InGaTe3 in C2, (100) facet, 19.1 Å film | HSE06 (remark: doubtful: the cell's symmetry or starting geometry may have kept it from a lower structure) | mean NN distance: 2.639 angstrom | slab thickness between the outermost nuclei: 18.64 angstrom | shortest interatomic distance: 2.501 angstrom
Pt3Sn4 in C2/m, (001) facet, 16.2 Å film | r2SCAN | mean NN distance: 2.681 angstrom | slab thickness between the outermost nuclei: 14.22 angstrom | shortest interatomic distance: 2.619 angstrom
PtSSe in C2/m, nanosheet, 2 layers | HSE06+D3 | mean NN distance: 2.408 angstrom | height difference Δz between the highest and lowest atoms: 8.066 angstrom | mean interlayer spacing ⟨d⟩: 5.381 angstrom
In2GaP2As in Cm, (010) facet, 8.2 Å film | HSE06 | mean NN distance: 2.431 angstrom | slab thickness between the outermost nuclei: 6.849 angstrom | shortest interatomic distance: 2.325 angstrom
MgSc2O in R3m, (11-20) facet, 4.8 Å film | r2SCAN | mean NN distance: 2.338 angstrom | slab thickness between the outermost nuclei: 3.255 angstrom | shortest interatomic distance: 2.032 angstrom
Cs2AgAuTe2 in P-6m2, (11-20) facet, 4.7 Å film | r2SCAN | mean NN distance: 2.923 angstrom | slab thickness between the outermost nuclei: 3.136 angstrom | shortest interatomic distance: 2.600 angstrom
La5YAg4 in P4/mmm, (110) facet, 5.3 Å film | r2SCAN | mean NN distance: 3.089 angstrom | slab thickness between the outermost nuclei: 2.905 angstrom | shortest interatomic distance: 3.040 angstrom
SrPdSb, film, in (11-20) orientation,, about 9 Å thick (on the ordered crystal's own axes), with P for the outermost Sb | PBEsol | mean NN distance: 2.607 angstrom | height difference Δz between the highest and lowest atoms: 6.392 angstrom | nearest-neighbour separation between a substitutional atom and the host film: 2.293 angstrom
Hf2Se3 in P21/m, (010) facet, 7.3 Å film | r2SCAN | mean NN distance: 2.577 angstrom | slab thickness between the outermost nuclei: 6.481 angstrom | shortest interatomic distance: 2.508 angstrom
CrRh2Co in I4/mmm, (100) facet, 5.6 Å film | r2SCAN | mean NN distance: 2.577 angstrom | slab thickness between the outermost nuclei: 3.763 angstrom | shortest interatomic distance: 2.552 angstrom
VRh3Ga2 in P4/mmm, (110) facet, 6.0 Å film | r2SCAN | mean NN distance: 2.540 angstrom | slab thickness between the outermost nuclei: 4.505 angstrom | shortest interatomic distance: 2.450 angstrom
TiSnS4 in P21/c, (010) facet, 9.2 Å film | r2SCAN | mean NN distance: 2.334 angstrom | slab thickness between the outermost nuclei: 9.248 angstrom | shortest interatomic distance: 2.054 angstrom
NaPSe3 in C2/m, (010) facet, 11.5 Å film | HSE06 | mean NN distance: 2.325 angstrom | slab thickness between the outermost nuclei: 11.41 angstrom | shortest interatomic distance: 2.109 angstrom
CsKAgSb in Ama2, (110) facet, 10.2 Å film | r2SCAN | mean NN distance: 3.118 angstrom | slab thickness between the outermost nuclei: 9.501 angstrom | shortest interatomic distance: 2.654 angstrom
SrMg5In6 in Cmmm, (010) facet, 7.1 Å film | r2SCAN | mean NN distance: 3.161 angstrom | slab thickness between the outermost nuclei: 5.070 angstrom | shortest interatomic distance: 3.076 angstrom
Ir2Co in I4/mmm, (110) facet, 9.4 Å film | r2SCAN | mean NN distance: 2.562 angstrom | slab thickness between the outermost nuclei: 7.464 angstrom | shortest interatomic distance: 2.529 angstrom